First-principles data

δ-ZnCl2(100) surface, reaction ZnI2* → Zn vacancy + ZnI2(g) at a top Zn atom (originally bonded to 4 Cl), 1.82 nm² surface cell
functional: RPBE//r²SCAN+rVV10
remark: not checked against measurements
desorption energy (E_des) of the etch product: 0.90 eV

hydroxylated m-HfO2(-111) (2.3 terminal OH nm⁻², 2.3 bridging OH nm⁻²), reaction O-H* + GaMe3 → O-GaMe2* + CH4 (first ligand exchange), 1.31 nm² supercell
functional: RPBE//r²SCAN+rVV10
remark: r2SCAN+rVV10 missed its lab check on barriers; other bonds change too
E_a (from the adsorbed state): 0.27 eV
ΔE_TS (vs. separated reactants): 0.64 eV
reverse barrier from the adsorbed products: 1.00 eV
maximum rise in energy from any state to a later one on the full reaction and desorption profile: 0.64 eV

TS for gas-phase protolytic ligand exchange between PtF6 and CH3C(O)OH forming Pt(CH3C(O)O)F5 with release of HF, S = 1 pathway
functional: ωB97X-D3(BJ)
bond-breaking Pt···F distance: 2.44 angstrom
Mayer bond order of the breaking Pt–F bond: 0.21
bond-breaking H···O distance: 5.32 angstrom
Mayer bond order of the breaking H–O bond: 0.00
bond-forming Pt···O distance: 2.74 angstrom
Mayer bond order of the forming Pt-O bond: 0.11

SiHI2 on Ru/Si-terminated RuSi(110) (CsCl type) with 12.3 F/nm² precoverage, surface cell area 0.97 nm²
functional: rev-vdW-DF2
remark: the surface itself rearranges; the layer rearranges into a lower form than its reference; the layer has a lower arrangement that the search missed; may include a further rebuilding of the surface
minimum adsorbate–surface Si–Ru distance: 2.41 angstrom
shortest Si(adsorbate)–Si(surface) bond length: 2.58 angstrom
minimum adsorbate–surface H–Ru distance: 1.78 angstrom
minimum adsorbate–surface I–Ru distance: 2.84 angstrom
minimum adsorbate–surface I–Si distance: 3.11 angstrom
max. I-Si bond length (adsorbate): 2.63 angstrom

initially bare TiN(100), after 11.2 exchanges per nm² of N for 2 O, one impact of a neutral 25 eV Ar atom, incident along the normal, on a line that passes 1.72 Å from O 0.4 Å above the top and 1.61 Å from O 0.2 Å above the top, slab at 0 K, depths below the host's highest atom, negative above it
functional: r²SCAN molecular dynamics
remark: one trajectory, not a mean
projectile KE after 1.2 fs: 25.03 eV
projectile KE after 7.1 fs: 24.97 eV
projectile KE after 13 fs: 24.36 eV
projectile KE after 19 fs: 21.80 eV
projectile KE after 26.6 fs: 12.04 eV
projectile KE after 29.4 fs: 6.94 eV

clean iridium (111) surface, ordered monolayer of the alkyne C6H10 (R-C≡CH → RCC* + ½ H2, R = butyl), 2-molecule cell, 4.49 molecules/nm²
functional: rev-vdW-DF2
remark: this kind of calculation missed its lab check; such tilts were far too large
average inclination of the tails to the substrate normal: 38 degrees

anatase TiO2 with 1 Al for Ti and 1 interstitial H in 16 formula units, lowest arrangement found, stress-free, space group P1, the ideal anatase cell's axes a ≤ b
functional: r²SCAN+rVV10
remark: this method missed its lab check
a-axis soft-mode contribution normalized to the a-axis ionic dielectric constant: 0.10

the gas-phase dissociation SbMe2(OiPr)⁺ → SbMe2⁺ + OiPr
functional: ωB97M-V//ωB97X-D3(BJ)
remark: not checked against measurements
fragmentation energy at 0 K: 2.48 eV

Ir monomer at a close-packed step on V(110)
functional: PBEsol
remark: the same calculation in r2SCAN+rVV10 missed its lab check on barriers
terrace hopping barrier, upper terrace: 0.438 eV
activation energy for adatom hopping along the foot of the step: 0.472 eV
energy barrier for an adatom at the upper step edge to hop down to the lower terrace: 1.722 eV
additional step-edge barrier for hopping down, taken as descent saddle energy minus terrace saddle energy: 1.411 eV
downhill exchange barrier at the step, from the upper edge: 0.313 eV
ΔE_ES for the exchange mechanism, E_TS(descent) − E_TS(terrace): 0.003 eV

oxidative attack of HO2⁻ on the Si–Si bond of the SiH2(SiH3)–SiH3 cluster model of Si in water, 2 additional explicit water molecules, 1 M etchant, stepwise oxidation, alternative to the lowest pathway found
functional: ωB97M-V/C-PCM//B3LYP-D4
remark: this method missed its lab check
activation free energy at 25 °C (largest rise from the reactants or any earlier minimum): 49.1 kJ mol⁻¹

sapphire (Al2O3), substitutional Y on the Al site neighboring substitutional Hf on the Al site (YAl–HfAl), charge 0, spin 1/2, about C3 symmetry, nucleus: Y with 6 O at 2.09 to 2.28 Å, part of the defect, 2.82 Å from the atom with the most spin
functional: DD-PBE0 on HSE06 geometries
local spin population from Voronoi analysis: 0.149 electrons

La2O3 with an amorphous structure, reaction La-O + HBr → La-Br + H-O of one molecule with one La-O bond, single reaction site chosen for low E_product, 2.36 Å bond, first shell of attacked La: 6 O, of leaving O: 3 La, θ at O = 105° and 114° relative to the bond
functional: rev-vdW-DF2 on r²SCAN+rVV10 geometries
remark: the same calculation in r2SCAN+rVV10 missed its lab check on reaction energies; a learned potential made the glass; other bonds change too; the search is unsure in glasses with a metal; the molecule falls apart with no barrier; the attacked bond doesn't fully break
product-state energy with the free molecule plus empty glass as the zero of energy (negative = more stable): -2.51 eV

an extra C atom in amorphous Ti47N33O20, mean over cells, without zero-point energy
functional: r²SCAN
remark: not checked against measurements; an unconverged hop may be higher; the chain of hops may not join up in DFT; for H in metallic glasses such barriers are mostly above the measured ones; a learned potential made the glass
permeation barrier per C atom with respect to diamond: 3.48 eV

sinoite (Si2N2O), substitutional C on the N site neighboring substitutional B on the Si site (CN–BSi), charge -1, spin 1/2, about C1 symmetry, nucleus: Si with 1 O at 1.63 Å, 2 N at 1.72 to 1.75 Å and 1 C at 1.81 Å, 1.81 Å from the atom with the most spin
functional: HSE06
remark: the isotropic part lacks core polarization
Si-29 contact hyperfine constant: 42.4 MHz
anisotropic HF interaction constant b for ²⁹Si (defined by A∥ = a + 2b): -1.84 MHz

pristine Ru(0001), band of the bend of CH bonded to two C and Ru (the 5th highest in wavenumber of 6 such; 7 modes per cell) at the reacting site after the step RuCp2 → C10H9Ru* + H* (RuCp2 dissociates at a C-H bond of a ring), cell area 1.0 nm²
functional: rev-vdW-DF2
remark: not checked against measurements; the product may have lower forms
absolute IR intensity A per cell (E-field perpendicular to the surface): 5.1 km/mol

orthorhombic Hf0.5Zr0.5O2 between TiN(111) electrodes with 5.6 more O per nm², Ti atom (bonded to 4 N at 2.05 to 2.13 Å and 2 O at 2.14 to 2.21 Å; bonded to the added N; in the electrode's outer plane that the polarization points towards) at interstitial N (1.5 Å outside the electrode's outer plane that the polarization points towards) in a stack
functional: PBEsol ΔSCF on r²SCAN geometries
remark: atoms' shifts narrowly missed their lab check; one small model of the interface; the oxide has a head-to-head domain wall; includes a wider rearrangement of the stack
E_B(Ti 2p, with defect) − E_B(Ti 2p, same atom without defect): -0.02 eV
initial-state component of the Ti 2p CLS vs. the same atom in the defect-free cell: -0.12 eV
final-state (screening) contribution to the Ti 2p binding energy shift relative to the same atom in the defect-free structure: 0.10 eV

GaN in P6_3mc, #186, N primary knock-on atom (PKA), wurtzite phase, primary knock-on atom with 4 Ga nearest neighbors, 192-atom simulation cell, T = 0 K, initial velocity along [-0.37 1 -0.63 0.32], 20° from the vector to a nearest neighbor, aimed 0.7 Å wide of the Ga atom 1.8 Å ahead, one 29.7 eV recoil event
functional: r²SCAN molecular dynamics
remark: may depend on the k-points and the cell's size
excess potential energy over the defect-free crystal at t = 293.3 fs: 17.48 eV
excess potential energy over the defect-free crystal at t = 438.9 fs: 15.05 eV

ZrN in Fm-3m, #225, cleavage along the (110) plane, both surfaces Zr–N terminated, initial interplanar distance 1.62 Å at the cleavage plane
functional: r²SCAN+rVV10 on r²SCAN geometries
remark: not checked against measurements; r2SCAN probably overstates the clean faces' magnetism
relaxed cleavage energy (sum over both faces, 1×1 cell): 6.04 J m⁻²
rigid W_sep (both faces together, unrelaxed): 6.57 J m⁻²
maximum traction under rigid separation (estimated at the r2SCAN peak-traction opening): 42.1 GPa

pristine Mo(110), band of the rock of CH3 bonded to Ga (the higher in wavenumber of 2 such; one mode per cell) at the reacting site after the step GaMe3 → GaMe2* + Me*, cell area 1.1 nm²
functional: r²SCAN+rVV10
remark: not checked against measurements; the product may have lower forms
absolute IR intensity A per cell (E-field perpendicular to the surface): 17 km/mol

vacancy-compensated La-doped HfO2 in the antipolar Pbca structure, 6.25% La on cation sites, 1.56% V_O on O sites, epitaxially strained to the (111) plane of the polar phase at 0% biaxial strain, in its own lowest-energy orientation, single Hf30La2O63 SQS
functional: PBEsol
remark: not checked against measurements
total energy difference with respect to the Pca2_1 ferroelectric film: -9.1 meV per formula unit

4-atom Mg cluster on the bare, p(2×2)-reconstructed Si(100) surface with buckled dimers, lowest-energy structure found, unreacted with the surface
functional: HSE06+D3(BJ)//r²SCAN+rVV10
remark: the same calculation in r2SCAN+rVV10 missed its lab check; may include a change of the surface itself
average adatom–adatom binding energy per atom of the cluster, isolated-adatom reference (positive = attractive): 0.02 eV

bare (-111) surface of monoclinic ZrO2, etch step ClF3(g) → ClF2 (on 1 O) + F (on 1 Zr) (ClF3 breaking its Cl-F bond), 1.33 nm² surface cell
functional: r²SCAN+rVV10
remark: other bonds change too; so low a frequency is only rough
lower bound on the wavenumber of the unstable (imaginary) mode at the TS: 30 cm-1

amorphous phase of In-Ga-Zn-O with 1:4:1 cation stoichiometry, O atom (bonded to 3 Ga at 1.82 to 2.01 Å), quenched structure 6, no defects
functional: r²SCAN with semicore states
remark: such values missed their lab check; a learned potential made the glass
¹⁷O QCC (C_Q): 3.77 MHz

AlGaSb2 in P-4m2, #115, substitutional Si on the Al site (SiAl), ordered alloy, under the most favorable growth conditions for the defect, Δμ_Si = 0 eV and Δμ_Al = -0.48 eV relative to the elemental phases
functional: r²SCAN+rVV10 with HSE06 band edges
remark: not checked against measurements
defect formation energy at the valence band maximum (q = +1): 0.07 eV
defect formation energy at the valence band maximum (q = -1): 2.80 eV
midgap formation energy: 0.62 eV

clean aluminum (111) surface, ordered monolayer of the amine C12H27N (R-NH2 → RNH2*, R = dodecyl), 1-molecule cell, 4.84 molecules/nm²
functional: r²SCAN+rVV10 on rev-vdW-DF2 geometries
remark: not checked against measurements
work function of the bare surface: 4.21 eV

Cl elimination from adsorbed SiCl4 to adsorbed SiCl3 on Si-terminated NbSi2(10-12) already carrying 9.1 Cl/nm², surface cell area 1.53 nm²
functional: rev-vdW-DF2
remark: the layer has a lower arrangement that the search missed; the barrier may be too high, as the path starts above the reactants' lowest state; the surface itself rearranges; counts from the reactant's rearranged layer; the top may be too high, as its layer is in a higher form than the reactant's; the search may have missed a lower arrangement of the layer; may include a further rebuilding of the surface; the barrier may be too low, as DFT didn't follow the whole path
transition-state Cl–Si bond length for the bond being broken: 3.01 angstrom
modulus of the imaginary harmonic frequency of the transition structure on a rigid slab: 22 cm-1
transition-state net Bader charge of the adsorbate: -0.64 e
ZPE(TS) − ZPE(reactant state): -0.04 eV

initially clean Rh(100) after adsorption of 3.5 I atoms per nm², 1.15 nm² surface cell
functional: RPBE//r²SCAN+rVV10
remark: r2SCAN+rVV10 missed its lab check on level shifts; r2SCAN+rVV10's magnetism here may be an artefact
Φ: 4.04 eV
Δφ vs. the unmodified surface: -0.89 eV

AlHCl2* → AlCl2* + H* on Al/Ru-terminated RuAl(110)
functional: rev-vdW-DF2
remark: this method puts whole depositions too far uphill
ΔE of reaction with adsorbates at infinite separation: 0.06 eV

water attack on cluster-modeled SiO2 (Si(OSiH3)F2-OSiH3) with Si-O bond rupture in aqueous solution, +2 explicit H2O, pure H2O, associative
functional: r²SCAN-D4/SMD//B3LYP-D4
remark: this method missed its lab check
activation free energy at 25 °C (largest rise from the reactants or any earlier minimum): 48.8 kJ mol⁻¹
per-bond log10 TST rate (rate in s⁻¹) in water alone at T = 25 °C: 4.2

rhombohedral AlLaO3 in R-3c, #167, substitutional W on the Al site (WAl)
functional: r²SCAN
shortest W–O bond length, q = 0: 2.03 angstrom
magnitude of the W displacement from its lattice site for defect charge 0: 0.00 angstrom
shortest W–O bond length, q = -1: 2.06 angstrom
magnitude of the W displacement from its lattice site for defect charge -1: 0.00 angstrom

bare (010)-oriented β-Ga2O3 surface, surface Ga atom (bonded to 3 O, and to I of the adsorbate; 0.2 Å above the adsorbate-free surface's top heavy atom) beside reacted SiH2I2 (split into SiH2 (on O) and 2 × I (on Ga)), θ = 0.73 nm⁻²
functional: PBEsol ΔSCF on r²SCAN+rVV10 geometries
remark: its lab check passed, but had no case like this; the surface is metastable, as it has a lower form; its calibration, in a metal, may not carry over; other products may be lower
Ga 2p3/2 binding energy (referenced to the vacuum level of the adsorbate-free surface, calibrated to one measured line): 1122.68 eV

added carbon atom in amorphous Mo2C, average over simulation cells, zero-point energy not included
functional: r²SCAN
remark: not checked against measurements; a most stable site has a host atom moved to another place, and a lower one may have been missed; exchange with the host's own atoms wasn't searched, and may be easier; for H in metallic glasses such barriers are mostly above the measured ones; a learned potential made the glass
E_a,diff: 2.70 eV